HISS gives Mg6Pt5Ag (P2/m, #10) a density of states within about 0.4 eV of the Fermi level of 0.193 states/eV per atom.

HSE gives Cs4IrO4 (C2/m, #12) (remark: doubtful: the run may have ended in a false, metastable or unconverged electronic or spin state) a theoretical band gap of 1.51 eV.

HSE gives a (100) film of RuZn3 (thickness ≈ 7 Å, Ag substituted for the outermost Zn) a theoretical band gap of 0.00 eV.

HSE predicts that Na3Li3ZnNi2O6 (P31m) has a magnetic moment of 0.27 μB per atom.